Simulation summary

We ran MACE-MPA-0 (machine-learned potential) on InAuI2 in C2/m (+1% uniaxial deformation along [100], cell otherwise fixed) and found that its strain energy is 0.424 meV/atom and its applied uniaxial stress (σ > 0 for tension) is 0.319 GPa.

We ran r2SCAN on InAl2N3 in P-3m1 (+2% uniaxial deformation along [1-100]) and found that its strain energy is 4.322 meV/atom and its applied uniaxial stress (σ > 0 for tension) is 7.112 GPa.

When zinc blende Si0.5Ge0.5 in F-43m (+2.4% equibiaxial strain in (111)) is calculated with WC, the strain energy is 14.05 meV/atom and the mean biaxial stress (tension positive) is 4.237 GPa.

We ran r2SCAN+D3(BJ)-ATM on VRhZn in P4/nmm (-3% equibiaxial strain in (001)) and found that its strain energy is 20.79 meV/atom and its mean biaxial stress (tension positive) is -8.290 GPa.

When CuAgZnSiSTe3 in P1 (-0.8% equibiaxial strain in (001)) is calculated with PBEsol, the strain energy is 0.613 meV/atom and the mean biaxial stress (tension positive) is -0.494 GPa.

When AgSnSb in F-43m (+1.5% uniaxial deformation along [001]) is calculated with r2SCAN+rVV10, the strain energy is 1.039 meV/atom and the applied uniaxial stress (σ > 0 for tension) is 0.842 GPa.

We ran PBEsol on Ag5Sn in P-62m (+2% biaxial strain in the (0001) plane, other dimensions held) (remark: doubtful) and found that its strain energy is 10.05 meV/atom.

When CdHfN2 in R-3m (-1.6% equibiaxial strain in (0001)) is calculated with SCAN+rVV10, the strain energy is 9.826 meV/atom and the mean biaxial stress (tension positive) is -7.756 GPa.

When Ti2GaGe3 in Amm2 (+2.4% (001) biaxial strain, out-of-plane dimension fixed) is calculated with PET-OMAD-S (machine-learned potential), the strain energy is 16.22 meV/atom and the mean biaxial stress (tension positive) is 6.529 GPa.

When Ga4B2As3Sb3 in P3m1 (+1.5% equibiaxial strain in (0001)) is calculated with PBEsol, the strain energy is 4.151 meV/atom and the mean biaxial stress (tension positive) is 1.948 GPa.

We ran LDA on In2GaN3 in P-3m1 (-0.75% uniaxial strain along [0001]) and found that its strain energy is 0.832 meV/atom and its applied uniaxial stress (σ > 0 for tension) is -2.752 GPa.

We ran rVV10 on antimony(III) sulfide in P21/c (+1.6% (010) biaxial strain, out-of-plane dimension fixed) and found that its strain energy is 2.972 meV/atom and its mean biaxial stress (tension positive) is 1.083 GPa.

We ran MACE-MPA-0 (machine-learned potential) on manganese(II) hexafluorotitanate in Fm-3m (-1% uniaxial deformation along [111]) and found that its strain energy is 0.191 meV/atom and its applied uniaxial stress (σ > 0 for tension) is -0.376 GPa.

When InAl3N4 in P3m1 (+2.4% biaxial strain in the (0001) plane, other dimensions held) is calculated with LDA, the strain energy is 17.45 meV/atom and the mean biaxial stress (tension positive) is 9.856 GPa.

When B2S3 in Cmc21 (-0.5% uniaxial strain along [100]) is calculated with r2SCAN, the strain energy is 0.199 meV/atom and the applied uniaxial stress (σ > 0 for tension) is -0.892 GPa.

When barium hexafluorostannate in Fm-3m (+1.6% equibiaxial strain in (001)) is calculated with r2SCAN, the strain energy is 4.155 meV/atom and the mean biaxial stress (tension positive) is 1.655 GPa.

We ran PBEsol on Al2BAs3 in I-4m2 (+1.5% (001) biaxial strain, out-of-plane dimension fixed) and found that its strain energy is 5.014 meV/atom and its mean biaxial stress (tension positive) is 2.657 GPa.

We ran HSE06 on MgZr3 in I4/mmm (+1.5% biaxial strain in the (001) plane) and found that its strain energy is 4.591 meV/atom and its mean biaxial stress (tension positive) is 2.128 GPa.

When LaLuV2O8 in I-4m2 (+0.5% biaxial strain in the (001) plane) is calculated with PBEsol, the strain energy is 0.474 meV/atom and the mean biaxial stress (tension positive) is 1.089 GPa.

When Na2SnTeO6 in R3 (+2% uniaxial strain along [0001]) is calculated with MACE-MPA-0 (machine-learned potential), the strain energy is 1.310 meV/atom and the applied uniaxial stress (σ > 0 for tension) is 1.502 GPa.

We ran PBEsol on IrAsTe in Pmn21 (+2% equibiaxial strain in (100)) and found that its strain energy is 12.67 meV/atom and its mean biaxial stress (tension positive) is 4.917 GPa.

When InGaPAs in Pmm2 (-3.6% uniaxial strain along [001], other dimensions held) is calculated with vdW-DF-C09, the strain energy is 9.830 meV/atom and the applied uniaxial stress (σ > 0 for tension) is -3.665 GPa.

When SrZrN2 in R-3m (+2.4% equibiaxial strain in (0001)) is calculated with r2SCAN, the strain energy is 18.64 meV/atom and the mean biaxial stress (tension positive) is 8.364 GPa.

When ScInBiO2 in I4mm (-1.2% equibiaxial strain in (001)) is calculated with MACE-MPA-0 (machine-learned potential), the strain energy is 2.314 meV/atom and the mean biaxial stress (tension positive) is -1.690 GPa.